Compound	Case	Functional	Remark	Result
aqueous reaction with reactants HF and GeH(OH)(SiH3)2 and products H2 and GeF(OH)(SiH3)2	1 M undissociated species in pure water, implicit solvent only	DLPNO-CCSD(T)/CBS//B3LYP-D4 plus ωB97M-V/SMD solvation	checked against only a few measurements; the continuum hydrates HF too weakly	change in Gibbs energy on reaction at 25 °C -39.5 kJ/mol
aqueous reaction with reactants SiF(OSiH3)3 and NH3 and products SiF(NH2)(OSiH3)2 and SiH3(OH)	1 M undissociated species in pure water, implicit solvent only	ωB97M-V/SMD//B3LYP-D4	checked against only a few measurements	change in Gibbs energy on reaction at 25 °C 43.3 kJ/mol; change in electronic energy on reaction 49.3 kJ/mol
aqueous reaction with reactants HF and SiF2(OH)(NHSiH3) and products SiH3(NH2) and SiF3(OH)	1 M undissociated species in pure water, implicit solvent only	LC-ωPBE-D3(BJ)/SMD//B3LYP-D4	checked against only a few measurements; the continuum hydrates HF too weakly	change in Gibbs energy on reaction at 25 °C -46.4 kJ/mol
reaction in water with reactants H3PO4 and SiH(OSiH3)3 and products P(O)(OH)2(OSiH(OSiH3)2) and SiH3(OH)	1 M undissociated species in pure water, implicit solvent only	DLPNO-CCSD(T)/CBS//B3LYP-D4 plus ωB97M-V/SMD solvation	checked against only a few measurements	change in Gibbs energy on reaction at 25 °C 14.3 kJ/mol
the aqueous reaction H3PO4 + Si(OH)2(OSiH3)2 → H2O + Si(OH)(OSiH3)2(OP(O)(OH)2)	undissociated molecules at 1 mol/L in pure water, no explicit solvent	ωB97M-V/SMD//B3LYP-D4	checked against only a few measurements	change in Gibbs energy on reaction at 25 °C 4.1 kJ/mol; change in electronic energy on reaction -19.6 kJ/mol
aqueous NH2OH + Sn(OH)3(OSn(OH)3) reaction that gives Sn(OH)3(ONH2) + Sn(OH)4	1 M undissociated species in pure water, implicit solvent only	LC-ωPBE-D3(BJ)/SMD//B3LYP-D4	checked against only a few measurements	change in Gibbs energy on reaction at 25 °C 8.8 kJ/mol
aqueous reaction with reactants H2O and GeH(OH)3 and products H2 and Ge(OH)4	1 M undissociated species in pure water, implicit solvent only	PBE0-D3(BJ)/SMD//B3LYP-D4	checked against only a few measurements	change in Gibbs energy on reaction at 25 °C -10.3 kJ/mol
SiF(NH2)2(NHSiH3) + H3PO4 → SiH3(NH2) + SiF(NH2)2(OP(O)(OH)2) in aqueous solution	1 M undissociated species in pure water, implicit solvent only	DLPNO-CCSD(T)/CBS//B3LYP-D4 plus ωB97M-V/SMD solvation	checked against only a few measurements	change in Gibbs energy on reaction at 25 °C -40.8 kJ/mol
aqueous reaction with reactants HF and SiH(OH)3 and products SiF(OH)3 and H2	1 M undissociated species in pure water, implicit solvent only	ωB97M-V/C-PCM//B3LYP-D4	checked against only a few measurements	change in Gibbs energy on reaction at 25 °C -127.5 kJ/mol
aqueous HBr + Si(OH)3(OAl(OH)2(H2O)) reaction that gives Si(OH)4 + AlBr(OH)2(H2O)	1 M undissociated species in pure water, implicit solvent only	r2SCAN-D4/SMD//B3LYP-D4	checked against only a few measurements	change in Gibbs energy on reaction at 25 °C -18.3 kJ/mol
aqueous reaction with reactants CH3C(O)OOH and Ge(SiH3)3(OSiH3) and products CH3COOH and Ge(SiH3)2(OSiH3)2	1 M undissociated species in pure water, implicit solvent only	ωB97M-V/SMD//B3LYP-D4	checked against only a few measurements	change in Gibbs energy on reaction at 25 °C -442.3 kJ/mol; change in electronic energy on reaction -449.7 kJ/mol
aqueous HF + Zr(OH)3(OSi(OH)3) reaction that gives Si(OH)4 + ZrF(OH)3	1 M undissociated species in pure water, implicit solvent only	DLPNO-CCSD(T)/CBS//B3LYP-D4 plus ωB97M-V/SMD solvation	checked against only a few measurements; the continuum hydrates HF too weakly	change in Gibbs energy on reaction at 25 °C -38.0 kJ/mol
aqueous reaction with reactants CH3C(O)OOH and SiH(OH)(CH3)(SiH3) and products CH3COOH and Si(OH)2(CH3)(SiH3)	1 M undissociated species in pure water, implicit solvent only	ωB97M-V/C-PCM//B3LYP-D4	checked against only a few measurements	change in Gibbs energy on reaction at 25 °C -440.3 kJ/mol
the aqueous reaction Si(OH)2(OSiH3)(CH=CH2) + H3PO4 → Si(OH)2(CH=CH2)(OP(O)(OH)2) + SiH3(OH)	undissociated molecules at 1 mol/L in pure water, no explicit solvent	ωB97M-V/C-PCM//B3LYP-D4	checked against only a few measurements	change in Gibbs energy on reaction at 25 °C 8.5 kJ/mol
aqueous reaction H2O + H16OSi10 (SMILES O[SiH]1[SiH]2[SiH2][SiH]3[SiH2][SiH]([SiH2]2)[SiH2][SiH]1[SiH2]3) → H18O2Si10 (SMILES O[SiH](O)[SiH]1[SiH2][SiH]2[SiH2][SiH2][SiH2][SiH]([SiH2]2)[SiH2]1)	1 M undissociated species in pure water, implicit solvent only	DLPNO-CCSD(T)/CBS//B3LYP-D4 plus ωB97M-V/SMD solvation	checked against only a few measurements	change in Gibbs energy on reaction at 25 °C -51.1 kJ/mol
aqueous reaction with reactants SiF4 and NH3 and products HF and SiF3(NH2)	1 M undissociated species in pure water, implicit solvent only	r2SCAN-D4/SMD//B3LYP-D4	checked against only a few measurements; the continuum hydrates HF too weakly	change in Gibbs energy on reaction at 25 °C 49.4 kJ/mol